DFT results

Formula  Symmetry  Case  Theory  Result
cubic ordered In0.25Al0.75As  P-43m  Re-for-In substitution, an ordered alloy  DFT (r2SCAN)  distance from the Re atom to its nearest neighbour, As (charge -1) 2.43 Å; displacement of the Re atom from the lattice site (charge -1) 0.09 Å
α-arsenic selenide  -  Re-for-As substitution, on the 4e site with 3 Se neighbours at a mean 2.43 Å  DD-RSH-CAM  distance from the Re atom to its nearest neighbour, As (charge -1) 2.42 Å; displacement of the Re atom from the lattice site (charge -1) 0.74 Å
aluminum arsenide (AlAs)  -  Re-for-Al substitution  DD-RSH-CAM  distance from the Re atom to its nearest neighbour, As (charge +2) 2.41 Å; displacement of the Re atom from the lattice site (charge +2) 0.07 Å; distance from the Re atom to its nearest neighbour, As (charge +1) 2.41 Å; displacement of the Re atom from the lattice site (charge +1) 0.05 Å; distance from the Re atom to its nearest neighbour, As (charge 0) 2.40 Å; displacement of the Re atom from the lattice site (charge 0) 0.02 Å